{"formula": "solid C12H24B3N3 (SMILES C1CCN2B(C1)N1CCCCB1N1CCCCB21)", "case": "molecular crystal, space group C2/c, 4 formula units per primitive cell, an ordered model of a disordered crystal", "xc": "rev-vdW-DF2", "average B–N bond length [Å]": 1.445, "average B–C bond length [Å]": 1.588, "min. intermol. B-H dist. [Å]": 2.40, "shortest nonbonded H...H distance between molecules [Å]": 1.98, "min. intermol. C-B dist. [Å]": 3.46}